First-principles data

Formula  Symmetry  Functional  Density [g cm⁻³]  E_compound − E_competing phases [meV atom⁻¹]  Energy of cohesion [eV/atom]  Density of states at the Fermi level [per eV per atom]
rhombohedral Ag8BiTe6  R-3  r2SCAN+rVV10  7.94  39  2.93  0.47